First-principles data

Compound	Symmetry	Functional	Remark	Result
Pb2CdSnS4	No. 160	optB88-vdW	-	directionally averaged hole effective mass (harmonic mean) 0.304 m₀
Na4ZnP2	R-3m	DFT (r2SCAN)	-	directionally averaged hole effective mass (harmonic mean) 0.896 m₀; highest zone-center phonon frequency of the computed cell 427.9 cm-1
CaMgBiCl	No. 166	PBEsol+D3(BJ)	-	directionally averaged hole effective mass (harmonic mean) 0.303 m₀; shear modulus (VRH average) 22.79 GPa; Young's modulus (Voigt–Reuss–Hill average) 58.35 GPa; C11 70.31 GPa; C12 35.05 GPa
Ag2Au2Br3Cl5	P1	HSE06+D3(BJ)	-	directionally averaged hole effective mass (harmonic mean) 1.198 m₀; excess enthalpy over a mechanical mixture of C2/c AgAuCl4 and C2/c AgAuBr4 1.487 meV/atom
Sn4RuP4	No. 1	LAK	doubtful	directionally averaged hole effective mass (harmonic mean) 1.213 m₀
In3AlAs2Sb2	Cmm2	DFT (r2SCAN)	doubtful: the gap is so narrow that the bands may be inverted	directionally averaged hole effective mass (harmonic mean) 0.082 m₀
Mg2Ga2O5	No. 160	r2SCAN+D3(BJ)	doubtful	directionally averaged hole effective mass (harmonic mean) 2.962 m₀
CdAl4P4S	No. 160	BEEF-vdW	-	directionally averaged hole effective mass (harmonic mean) 0.428 m₀
Zn3Cd2In2S8	No. 22	PBEsol+D3	-	directionally averaged hole effective mass (harmonic mean) 0.507 m₀
Mg2Cd4S3Se3	No. 156	DFT-PBEsol	-	directionally averaged hole effective mass (harmonic mean) 0.402 m₀; shear modulus (VRH average) 15.83 GPa; Young's modulus (Voigt–Reuss–Hill average) 43.30 GPa; C11 77.23 GPa; C12 46.41 GPa
BaAl2S4 (barium aluminum sulfide)	No. 97	DFT (r2SCAN)	doubtful: two programs disagree under PBEsol	directionally averaged hole effective mass (harmonic mean) 1.800 m₀
KRbRuO2Cl4	I-4m2	AM05	-	directionally averaged hole effective mass (harmonic mean) 2.842 m₀; highest zone-center phonon frequency of the computed cell 914.6 cm-1
NaBa2AgBr6	No. 146	r2SCAN+D3(BJ)-ATM	doubtful	directionally averaged hole effective mass (harmonic mean) 2.799 m₀
Mg2CdZn3S6	No. 156	DFT (r2SCAN)	doubtful	directionally averaged hole effective mass (harmonic mean) 0.661 m₀
K2GaF5	No. 123	DFT (r2SCAN)	doubtful	directionally averaged hole effective mass (harmonic mean) 4.003 m₀
HfSn2SSe5	P3m1	rVV10	-	directionally averaged hole effective mass (harmonic mean) 0.655 m₀
Hg3GeO4	No. 1	rVV10	doubtful	directionally averaged hole effective mass (harmonic mean) 1.110 m₀
ordered Mg0.75Hg0.25Se	No. 166	BEEF-vdW	doubtful: the gap is so narrow that the bands may be inverted	directionally averaged hole effective mass (harmonic mean) 0.517 m₀
Rb3K2AgBi2	R-3m	DFT-PBEsol	doubtful: the gap is so narrow that the bands may be inverted	directionally averaged hole effective mass (harmonic mean) 0.790 m₀
CuAgHgSnSe4	No. 82	hybrid DFT (HSE06)	-	directionally averaged hole effective mass (harmonic mean) 0.125 m₀; excess enthalpy over a mechanical mixture of I-42m Cu2HgSnSe4 and I-42m Ag2HgSnSe4 1.645 meV/atom
BaSrH3Br	No. 12	WC	-	directionally averaged hole effective mass (harmonic mean) 0.301 m₀; excess enthalpy over a mechanical mixture of P-3m1 Ba2H3Br and P-3m1 Sr2H3Br 5.835 meV/atom
MgGeS3	R-3	DFT-PBEsol	-	directionally averaged hole effective mass (harmonic mean) 0.659 m₀; shear modulus (VRH average) 33.71 GPa; Young's modulus (Voigt–Reuss–Hill average) 88.20 GPa; C11 135.7 GPa; C12 63.71 GPa
Ba6S5Te	C2/m	TASK	-	directionally averaged hole effective mass (harmonic mean) 0.844 m₀
Mg6ZrO8	No. 225	r2SCAN+D3(BJ)	doubtful	directionally averaged hole effective mass (harmonic mean) 2.024 m₀
MgCu2SiTe4	No. 121	DFT-PBEsol	-	directionally averaged hole effective mass (harmonic mean) 0.199 m₀; shear modulus (VRH average) 20.96 GPa; Young's modulus (Voigt–Reuss–Hill average) 55.68 GPa; C11 72.95 GPa; C12 46.87 GPa
NaPt2Se3	No. 166	r2SCAN+D3(BJ)	-	directionally averaged hole effective mass (harmonic mean) 0.577 m₀
RuNO2F6	No. 65	r2SCAN+D3(BJ)	doubtful	directionally averaged hole effective mass (harmonic mean) 5.473 m₀
AgAu3C4N4S4	No. 6	DFT-PBEsol	doubtful	directionally averaged hole effective mass (harmonic mean) 0.713 m₀
Ag3NbSeTe3	No. 160	DFT (r2SCAN)	-	directionally averaged hole effective mass (harmonic mean) 0.467 m₀
Ba2Sr2SbBr5	Immm	EV93	-	directionally averaged hole effective mass (harmonic mean) 0.722 m₀
CsCdBiBr6	No. 149	DFT-PBEsol	doubtful	directionally averaged hole effective mass (harmonic mean) 6.075 m₀
SiMoO5	No. 15	DFT-PBEsol	-	directionally averaged hole effective mass (harmonic mean) 3.393 m₀; shear modulus (VRH average) 49.50 GPa; Young's modulus (Voigt–Reuss–Hill average) 121.1 GPa; highest zone-center phonon frequency of the computed cell 1047 cm-1; Poisson's ratio (Voigt–Reuss–Hill average) 0.224; isotropic aggregate V_P 6.053 km/s